{"compound": "(001) Co5Pt2 surface", "space_group": "C2/m", "system": "11.4-Å-thick slab", "method": "HSE", "net magnetic moment μ [μ_B/atom]": 1.58}
{"compound": "(100) PtNi8 surface", "space_group": "I4/mmm", "system": "11.2-Å-thick slab", "method": "HSE", "remark": "doubtful: the cells may be in different spin or electronic states, so their differences needn't come from the stated change", "net magnetic moment μ [μ_B/atom]": 0.82}